DFT results

| Compound | Case | Method | Remark | E_des of the etch product [eV] |
|---|---|---|---|---|
| β-ZrF4(100) with one added ZrF4 unit | reaction Zr(CH3COO)2* + 2 F* → ZrF2(CH3COO)2(g) at the added Zr atom (originally bonded to 6 F), 1.54 nm² cell | rev-vdW-DF2//r2SCAN+rVV10 | not checked against measurements | 2.42 |
| α-AlF3 (11-20) surface | reaction AlBr* + 2 F* → Al vacancy + AlF2Br(g) at a top Al atom (originally bonded to 5 F), 1.39 nm² cell | rev-vdW-DF2//r2SCAN+rVV10 | not checked against measurements | 3.48 |
| α-PdCl2 (110) surface | reaction PdH* + Cl* → Pd vacancy + PdHCl(g) at a top Pd atom (originally bonded to 4 Cl), 1.55 nm² cell | RPBE//r2SCAN+rVV10 | not checked against measurements | 2.12 |
| SnF4(001) | reaction Sn(OH)2* + 2 F* → Sn vacancy + SnF2(OH)2(g) at a top Sn atom (originally bonded to 6 F), 1.65 nm² cell | RPBE//r2SCAN+rVV10 | not checked against measurements | 1.90 |
| clean (100) surface of MgO | reaction MgCl2(THF)2* + 2 H* (on O) → Mg vacancy holding 2 H + MgCl2(THF)2(g) at a top Mg atom (originally bonded to 5 O), 1.41 nm² cell | RPBE//r2SCAN+rVV10 | not checked against measurements; a state may be metastable | -0.06 |
| clean h-La2O3(0001) | reaction LaCl3(NH3)2* + 3 H* (on O) → La vacancy holding 3 H + LaCl3(NH3)2(g) at a top La atom (originally bonded to 6 O), 1.20 nm² cell | ωB97M-V//r2SCAN+rVV10 | not checked against measurements; a state may be metastable | 4.26 |
| surface-fluorinated monoclinic ZrO2(-111) (F coverage: 18.0 atoms/nm²) | reaction Zr(HCOO)2* + 2 F* → Zr vacancy + ZrF2(HCOO)2(g) at a top Zr atom (originally bonded to 6 F; already out on the surface, 6.4 Å from its lattice site), in a rebuilt form of the surface, 1.33 nm² cell | rev-vdW-DF2//r2SCAN+rVV10 | not checked against measurements; includes a rearrangement of the surface; the surface has many rebuilt forms, and lower ones may exist; the surface is metastable, as it has a lower form | 2.88 |
| ScF3(100) surface at a six-coordinate site | reaction Sc(OCH3)3* → Sc vacancy + Sc(OCH3)3(g) at a top Sc atom (originally bonded to 6 F), 1.62 nm² cell | RPBE//r2SCAN+rVV10 | not checked against measurements; includes a rearrangement of the surface; the vacancy's form may be peculiar to r2SCAN+rVV10 | 3.61 |